Calculated properties

r²SCAN gives K2 O4 Rb1 V1 (No. 121) a calculated band gap of 4.3 eV.
r²SCAN+rVV10 gives K1 Se4 Ta1 Tl2 (No. 121) a mean Bader charge (K) of 0.82 e, a mean Bader charge (Tl) of 0.54 e, a mean Bader charge (Ta) of 1.81 e and a mean Bader charge (Se) of -0.93 e.